With HSE06, we obtain for a doubly H-occupied O vacancy in amorphous indium zinc oxide (In/Zn = 5/1) (averaged across sites) (remark: a learned potential made the glass; not checked against measurements) an energy change per H on filling the vacancy from H2 gas (negative if energy is released), charge state +2 when empty and 0 when filled, EF = EC of 0.68 eV and an energy change per H on filling the vacancy from H2 gas (negative if energy is released), charge state 0 when empty and 0 when filled, EF = EC of 0.06 eV.

Calculations on FE-phase ZrO2 (Pca21) with [La] = 6.25% of cation sites, compensating [V_O] = 1.56% of O sites and the dopants filling consecutive cation c-planes one by one (0 GPa, relaxed Zr30La2O63 supercell, single domain, 1-axis on the long axis, 3-axis on the polarization vector as defined from cubic fluorite) with r2SCAN+rVV10 (remark: not checked against measurements) yield a stiffness coefficient C44 of 80 GPa, a stiffness coefficient C55 of 80 GPa and a stiffness coefficient C66 of 111 GPa.

With RPBE, we obtain for the Σ31 (651)[-111] symmetric tilt grain boundary in bcc Ta (remark: not checked against measurements; may depend on the cell's size) a W_sep (work of separation) of 3.75 J m-2.

Calculations on rutile-structured TiO2 ((101) epilayer with +3% biaxial strain, sp. gr. P1) with HSE06 on r2SCAN+rVV10 geometries (remark: not checked against measurements) yield a calculated band gap of 3.50 eV.

With PBEsol + Boltzmann transport, we obtain for NbPd2 (Immm, no. 71) (remark: the same calculation in r2SCAN missed its lab check) a phonon-limited electrical resistivity along a at 673 K of 20.5 μΩ-cm, a b-axis phonon-limited resistivity at 673 K of 22.9 μΩ-cm, a phonon-limited electrical resistivity along c at 673 K of 46.4 μΩ-cm and a direction-averaged phonon-limited resistivity at 673 K of 26.3 μΩ-cm.

With r2SCAN, we obtain for an O atom (neighbours Zn at 2.03 Å (which has 4 O), In at 2.14 Å (5 O), In at 2.15 Å (6 O), In at 2.26 Å (4 O); 3.28 Å from the defect) at an O vacancy holding one H (charge 0; as H on metal; the missing O was bonded to 2 In, 1 Ga and 1 Zn; nearest metals In at 1.7 Å, Zn at 1.9 Å, Ga at 2.5 Å, In at 2.7 Å and Zn at 3.9 Å) in amorphous InGaZnO_x (In/Ga/Zn molar ratio 1/2/1) (remark: not checked against measurements; a learned potential made the glass; this form is never the stable one in HSE06) a ¹⁷O isotropic hyperfine coupling constant of -55.9 MHz, a smallest-magnitude principal value of the ¹⁷O hyperfine tensor of -45.8 MHz, a ¹⁷O hyperfine principal value (intermediate in magnitude) of -46.0 MHz and a ¹⁷O HFC tensor principal value of greatest magnitude of -76.0 MHz.

Calculations on a C3≡Si• dangling bond near the SiO2/4H-SiC(1-100) interface (0.2 Å into the 4H-SiC from interface 1, total charge 0, reaction: Si• + H2 → Si-H + H) with HISS (remark: one path at one site in one model; the end was held apart, and is no minimum; a doubtful saddle; no saddle lies above both ends; the same calculation in HSE06 missed its lab check) yield an activation energy of the reverse reaction of 0.00 eV.

With ωB97M-V//ωB97X-D3(BJ), we obtain for gaseous LiMe (name: methyllithium) an energy change on structural relaxation of the cation after vertical ionization of -0.67 eV.

With ωB97M-V//ωB97X-D3(BJ), we obtain for the gas-phase dissociation MoCl4Br⁻ → MoCl4⁻ + Br (remark: not checked against measurements; far from the other functionals) a ΔE_diss(0 K) of 2.49 eV.

Calculations on Lu2Ir3Si5 (Ibam, no. 72) (DFT-r2SCAN optimised structure, c0 < a0 < b0) with PBEsol + Boltzmann transport with a constant relaxation time (remark: the same calculation in r2SCAN missed its lab check on Hall coefficients for a constant mean free path) yield a low-field ordinary Hall constant at 295 K for a field applied along the a direction (positive if hole-like) of 9.26 ×10⁻¹⁰ m³/C, an ordinary RH at 295 K (H ∥ b, low-field limit, negative if electron-like) of -1.16 ×10⁻¹⁰ m³/C, a low-field ordinary Hall coeff. (295 K, B ∥ c, n-type negative) of 6.46 ×10⁻¹⁰ m³/C and an ordinary RH at 295 K (low-field limit, directional average, negative if electron-like) of 4.85 ×10⁻¹⁰ m³/C.

With optB88-vdW//r2SCAN+rVV10, we obtain for the reaction SiMe(NMe2)3 → SiMe(NMe2)2* + NMe2* (SiMe(NMe2)3 = tris(dimethylamino)(methyl)silane) on amorphous HfO2 with 6.7 OH per nm² (1.19 nm² cell) (remark: not checked against measurements; one patch of a glass that a learned potential made; other bonds change too) an energy change of reaction from isolated reactants to adsorbed products of -1.00 eV.

Calculations on a freestanding 2.41 nm thick membrane with (0001) surface orientation, made of tungsten carbide (P-6m2, no. 187) (conduction along [11-20] at 300 K, 17 layers of atoms, each face ending in tungsten) with PBEsol + non-self-consistent spin-orbit coupling on rescaled r2SCAN geometries (remark: not checked against measurements) yield a width-normalized ballistic conductance of 10.8 G₀/nm, a ballistic conductance per unit area of 0.347 ×10¹⁵ S/m², a per-area ballistic conductance ratio (G/A)/(G/A)_bulk of 1.16 and a conductivity ratio σ/σ_bulk assuming equal, constant relaxation times of 1.14.

Calculations on the second transition state (TS2) in the mechanism by which HBr cleaves the Sn–O bond of Sn(OH)3-OSn(OH)3 (a cluster representing SnO2) in water (3 further explicit waters, etchant at 1 mol/L, its parts already together, a path on which the metal first binds the new group; at this point: Sn-O breaks) with B3LYP-D4/C-PCM yield a Sn–O(leaving group) distance of 3.158 Å and an abs(ν_imag) of 47 cm⁻¹.

Calculations on Cu_6 on clean tetragonal W2N(001) (β-Mo2N structure) (unreacted on the surface) with PBEsol (remark: the same calculation in r2SCAN+rVV10 missed its lab check; the surface is metastable, as it has a lower form; the flat form isn't level) yield an energy of the heaped or upright form less the flat-lying form of 2.64 eV.

Calculations on the reaction [C11H19O2]* + MoO2Cl2 → Cl* + [C11H19O2]MoO2Cl at a full inhibitor layer of 2,2,6,6-tetramethyl-3,5-heptanedione (enol) (bound by Hthd + NH2* → C11H19O2* + NH3; 1.7 per nm²), less one molecule per cell, on a-Si3N4 with 4.3 NH2/nm² and 4.3 NH/nm² (in-plane cell area 1.16 nm²) with r2SCAN+rVV10 (remark: not checked against measurements; its edge-sharing tetrahedra may be unusually reactive; one patch of a glass that a learned potential made; the reference layer relaxed to a lower form; the slab has a lower form) yield a transition-state level, with the zero of energy at the separated reactants of 1.78 eV, an activation barrier from the adsorbed state of 2.86 eV, an energy change of reaction from isolated reactants to adsorbed products of -1.20 eV and an overall energy change of reaction from isolated reactants to isolated products of -0.03 eV.

With LAK + Boltzmann transport with a constant mean free path, we obtain for V3S (I-42m) (r2SCAN structure) (remark: the same calculation in r2SCAN missed its lab check) an apparent carrier concentration from the magnitude of the mean Hall coefficient at 295 K of 6.73 ×10²² cm⁻³ and a 295 K Hall mobility per nm of MFP of 0.440 cm²/(V s).

Calculations on H on N's site in Si2CN4 (Aea2) (on the 8b site with 1 C neighbours at a mean 1.21 Å) with DD-RSH-CAM (remark: the carriers may be the host's own; a charge may not be stable) yield a (0/-2) charge transition level above the VBM of 5.81 eV and a (0/-2) charge transition level below the CBM of 1.66 eV.

With r2SCAN+rVV10 + transition-state theory with a kT/h prefactor, we obtain for a regular Si-O bond near the interface of Si4O5N2 on Si(001) (0.7 Å into the Si from interface 1, total charge 0, reaction: Si-O + HF → Si-F + H-O) (remark: one path at one site in one model; not checked against measurements) a log10 of the ZPE-corrected forward rate constant in s⁻¹ at 125 °C of 8.8, a log10 of the ZPE-corrected forward rate constant in s⁻¹ at 400 °C of 10.7, a common logarithm of the zero-point-corrected back-reaction rate in s⁻¹ at 125 °C of -3.3 and a common logarithm of the zero-point-corrected back-reaction rate in s⁻¹ at 400 °C of 3.5.

Calculations on an interstitial Co atom in 4H-silicon carbide (4H polytype, charge +1, spin 1, about C3v symmetry, nucleus: Si with 4 C at 1.81 to 1.98 Å and 1 Co at 2.12 Å, 2.12 Å from the atom with the most spin, mean of 3 alike) with r2SCAN on HSE06 geometries yield a local spin population from Voronoi analysis of 0.009 electrons.

Calculations on the Σ55 (9-52)[11-2] symmetric tilt grain boundary in fcc Ir with r2SCAN (remark: not checked against measurements) yield a W_sep (work of separation) of 4.58 J m-2.

With transition-state theory on HSE06-D3(BJ)//r2SCAN+rVV10, we obtain for the reaction O-H* + Hf(NO3)4 → O-Hf(NO3)3* + HNO3 at a full inhibitor layer of acetic acid (bound by AcOH + OH* → C2H3O2* + H2O; 3.4 per nm²) on amorphous SiO2 film surface with an areal OH density of 4.1/nm² (1.45 nm² surface unit cell, gas-phase pressure of 10 Pa) (remark: not checked against measurements; one patch of a glass that a learned potential made; the slab has a lower form; with estimated vibrations) an activation energy of the reaction from the adsorbed state, from the local Arrhenius slope at 250 °C of 1.80 eV, a log10 of the first-order rate constant for reaction of the adsorbed species, in s⁻¹, at 250 °C of -4.2, a log10 of the backward rate constant (s⁻¹) at 250 °C of 12.2 and a lg of the reactive collision probability at the surface at 250 °C of -12.4.

With r2SCAN, we obtain for an O atom (bonded to 1 In, 1 Ga and 2 Zn; 3.92 Å from the defect) at an O vacancy holding one H (charge -1; as H on metal; the missing O was bonded to 1 In, 1 Ga and 2 Zn; nearest metals Ga at 1.7 Å, Zn at 2.0 Å, Zn at 2.4 Å, In at 3.1 Å and Ga at 3.2 Å) in InGaZnO4 (amorphous) (remark: such values missed their lab check; a learned potential made the glass; it may ionize in a larger cell; metals trap two of the electrons, and in HSE06 such forms are almost never as stable as charge +1) a ¹⁷O C_Q of 3.38 MHz and an EFG tensor asymmetry of 0.56.

Calculations on SiH3(NMe2) adsorbed on bare Si(100), with buckled dimers (p(2×2)) (intact molecule, surface coverage 0.85 nm^-2) with rev-vdW-DF2//r2SCAN+rVV10 (remark: the same calculation in r2SCAN+rVV10 missed its lab check; at best metastable, as a reacted form is lower in r2SCAN+rVV10) yield an E_ads (negative for stable adsorption) of -1.64 eV.

With rev-vdW-DF2, we obtain for CH3C(O)CHCHCHC* + O* → CH2C(O)CHCHCHC* + OH* on Rh(211) (remark: not checked against measurements) a ΔE_rxn (species adsorbed separately) of -0.09 eV.